{"compound": "CsNb6S8", "space_group": "P-3", "method": "r²SCAN", "modulus of rigidity (G) [GPa]": 64, "E [GPa]": 157}
{"compound": "Dy3SiS2", "space_group": "Immm", "system": "(103) face", "method": "r²SCAN", "work function [eV]": 3.0}
{"compound": "La2CoGaO6", "space_group": "R-3", "method": "HSE", "calculated smallest direct gap [eV]": 3.71}
{"compound": "Sr2PbO4", "space_group": "Pbam", "method": "r²SCAN", "theoretical density [g/cc]": 6.76, "signed distance to the hull of all other phases (positive above) [meV/atom]": -41, "E_coh [eV/atom]": 4.81}
{"compound": "Tb2Te3", "space_group": "Fddd", "method": "r2SCAN+rVV10", "bulk modulus [GPa]": 36}
{"compound": "Ho2GaSb4", "space_group": "P-4m2", "method": "r2SCAN+rVV10", "bulk modulus [GPa]": 61}
{"compound": "cubic pyrochlore Pb2Ta2O7", "method": "r²SCAN", "enthalpy of formation [eV/atom]": -2.5}
{"compound": "Zr4CuSi", "space_group": "P4/mcc", "system": "(110) face", "method": "r²SCAN", "γ_surf [J/m2]": 2.0}